{"formula": "Ru(dmpd)2 adsorbed on Ru(10-15) precovered with 5.9 NH per nm²", "case": "1.69 nm² cell, dmpd: 2,4-dimethylpentadienyl", "xc": "RPBE//rev-vdW-DF2", "remark": "the same calculation in rev-vdW-DF2 missed its lab check on clean surfaces; the layer rearranges into a higher form than its reference, and a lower one may exist; an adsorbed state may be short-lived; the search may have missed a lower arrangement of the layer", "shift in adsorption energy vs. the clean surface (positive if weaker) [eV]": 3.06}